Simulation summary

compound	symmetry	case	functional	remark	E<sub>surf</sub> [J/m²]
(103) tetragonal Ag<sub>8</sub>Ta<sub>3</sub>Nb<sub>4</sub>AsO<sub>24</sub> surface	I4/mmm	-	r2SCAN	perhaps lowered by a distortion	0.95
(20-3) monoclinic HgO<sub>2</sub> surface	C2/m	-	r2SCAN	-	0.28
D019 ZrNi3	P63/mmc	(0001) surface, no spin	r2SCAN	-	2.18
Ba8Sr8ThTi15O48	Imm2	(100) surface	r2SCAN	perhaps lowered by a distortion	1.40
(001) orthorhombic ZrTi<sub>2</sub>Sn surface	Cmcm	-	r2SCAN	-	1.73
(100) anticotunnite Mg<sub>2</sub>Si surface	-	-	r2SCAN	-	0.74
(211) tetragonal Y<sub>2</sub>Ru surface	I4/mcm	-	r2SCAN	-	0.93
Ni3Se8	R-3	(10-11) surface	r2SCAN+rVV10	-	0.56
(112) orthorhombic ZrPdSi surface	Pnma	-	r2SCAN	-	2.05
(031) orthorhombic RuIr<sub>2</sub> surface	Immm	-	r2SCAN	-	2.63
(111) tetragonal AgCu<sub>2</sub>SbTe<sub>4</sub> surface	I-42m	-	r2SCAN	-	0.30
(310) tetragonal Zr<sub>5</sub>TaSi<sub>4</sub> surface	P4/m	-	r2SCAN+rVV10	-	2.49
(10-12) trigonal Y<sub>2</sub>TiN<sub>3</sub> surface	P-3m1	-	r2SCAN	-	1.05
(01-12) rhombohedral Y<sub>3</sub>Cu<sub>2</sub>Al<sub>7</sub> surface	R-3m	-	r2SCAN	-	1.39
NaAg7Ga8O16	P1	(-111) surface	r2SCAN	may be polar	0.93
(11-1) monoclinic Ca<sub>2</sub>Pt<sub>2</sub>Ge surface	C2/c	-	r2SCAN	-	0.94
(101) tetragonal FePt<sub>2</sub> surface	I4/mmm	-	r2SCAN	-	2.10
TiB12	Fm-3m	(331) surface	r2SCAN+rVV10	-	2.72
(101) monoclinic Sr<sub>2</sub>Pd<sub>2</sub>Sb surface	C2/c	-	r2SCAN+rVV10	-	0.84
(10-10) hexagonal Li<sub>2</sub>Fe<sub>3</sub>SbO<sub>8</sub> surface	P6<sub>3</sub>mc	-	r2SCAN+U	may be polar	1.47
(110) tetragonal In<sub>2</sub>TeS<sub>4</sub> surface	I4/m	-	r2SCAN	-	0.25
(11-20) hexagonal LaRhIn surface	P-62m	-	r2SCAN	-	1.07
(112) orthorhombic SrPdIn<sub>2</sub> surface	Cmcm	-	r2SCAN	-	0.78
(113) monoclinic Zr<sub>3</sub>NiGe<sub>3</sub> surface	C2/m	no spin	r2SCAN	-	1.68